Simulation summary

Compound & Space group & Case & Functional & Remark & Result \\
\hline
InP & F-43m & interstitial H at the coherent twin boundary on (111), a rotation twin, charge +1 & r2SCAN (VASP) & not checked against measurements; a relaxation didn't converge; uncertain by about 0.005 eV from the potential step across the fault & segregation energy (on the lowest site in the fault, negative if bound, from the side of the polar fault on which the guest's energy is lower) -0.014 eV; segregation energy (on the lowest site near the fault, negative if bound, from the side of the polar fault on which the guest's energy is lower) -0.033 eV \\
one substitutional Si at a first-layer N site on TiN(100) & - & Si moves off-site on relaxation & r2SCAN+rVV10 on rescaled rev-vdW-DF2 geometries & the same calculation in rev-vdW-DF2 missed its lab check on pure metals; reference state: run without spin, though it may be magnetic & segregation energy (from the like site 4.3 Å deep, negative if this site is favored) -4.55 eV \\
titanium & P6_3/mmc & Os_Ti at the unstable stacking fault along the 1/3[-12-10] slip path on (10-10) & DFT-r2SCAN & not checked against measurements; a lower structure may be missing; this method probably overstates the magnetism & segregation energy (on the site nearest the fault plane, negative if bound) -0.453 eV; segregation energy (on the lowest site near the fault, negative if bound) -0.706 eV \\
In in place of one Al atom in the top plane of the Al-terminated NiAl(100) surface & - & - & BEEF-vdW on rescaled rev-vdW-DF2 geometries & the same calculation in rev-vdW-DF2 missed its lab check on pure metals; run without spin, though it may be magnetic & segregation energy (from the like site 5.7 Å deep, negative if this site is favored) -1.71 eV \\
ruthenium & Fm-3m & substitutional Ir solute on the Ru site at a coherent (111) twin boundary & RPBE on r2SCAN geometries & not checked against measurements & segregation energy (on the site nearest the fault plane, negative if bound) 0.130 eV; segregation energy (on the lowest site near the fault, negative if bound) 0.005 eV \\
Ag & Fm-3m & Bi on Ag's site at the coherent twin boundary on (111) & RPBE on rescaled r2SCAN geometries (VASP) & not checked against measurements & segregation energy (on the site nearest the fault plane, negative if bound) -0.018 eV \\